- monoclinic HfO2 (No. 14), La_{Hf} defect, total magnetic moment 1 μB for q = 0 and 0 μB for q = -1: DFT-r2SCAN (remark: the host also self-traps holes; such energies were too low in their lab check) vertical optical ionization energy, hole to the valence band, initial charge state 0 1.35 eV